rutile germania (space group P4₂/mnm), Y substitutional on Ge, charge 0, spin 1/2, about Cs symmetry, nucleus: Ge with 6 O at 1.83 to 1.96 Å, 1.96 Å from the atom with the most spin | DD-PBE0 on HSE06 geometries | ⁷³Ge NQCC (eQV_zz/h): 17.6 MHz | ∫(ρ↑ − ρ↓) dV over the atom's Voronoi cell: -0.008 electrons